## FeB-type CuLa(001), CuLa termination above CuLa
r²SCAN results
surface formation energy: 1.03 J/m²

## tetragonal Al3Au4MgSr2(100) (P-4m2, tetragonal), SrMgAu2Al termination above SrAu2Al2
r²SCAN results
WF: 3.56 eV

## orthorhombic Bi3In3Sr2(010) (Pmmm, orthorhombic), 2 In (out of In3Bi) termination above Sr2Bi2
r2SCAN+rVV10 results
WF: 4.09 eV

## YBr2F (P63/mmc)
r2SCAN+rVV10 results
relaxation strain of the exfoliated layer: 0.0 %
interlayer d-spacing of the bulk: 7.00 Å
distance of closest approach between atoms of different layers: 3.89 Å